| compound | symmetry | functional | result |
|---|---|---|---|
| C16H10AgClN2O4 | Pc | r²SCAN+rVV10 | shortest C–H bond length 1.08 Å; shortest C–N bond length 1.33 Å; shortest C–C distance 1.38 Å; shortest O–Cl bond length 1.44 Å; shortest Ag–N bond length 2.21 Å |
| Ce3IrI3 | I4132 | r²SCAN+rVV10 | magnetic moment per atom 0.21 μB per atom |